Simulation summary

* 2×1-reconstructed clean Ge(001), reaction B2H6(g) → BH3* + BH3* (dissociative adsorption; the two halves go to neighbouring atoms of two dimers in one row) at whichever two nearby dimer atoms give the lowest path (bare Ge and bare Ge), 2.56 nm² simulation cell: transition-state theory on r2SCAN+rVV10 (remark: this method missed its lab check on barriers) log10 of the rate of crossing the barrier in s⁻¹ (from the gas at 1 Torr, per free site, 300 °C) -1.0, log10 of the rate of crossing the barrier in s⁻¹ (from the gas at 1 Torr, per free site, 400 °C) -0.4, log10 of the rate of crossing the barrier in s⁻¹ (from the gas at 1 Torr, per free site, 500 °C) 0.1, log10 of the rate constant of crossing the barrier in s⁻¹ (from an intermediate, 300 °C) 4.5, log10 of the rate constant of crossing the barrier in s⁻¹ (from an intermediate, 400 °C) 6.0, log10 of the rate constant of crossing the barrier in s⁻¹ (from an intermediate, 500 °C) 7.0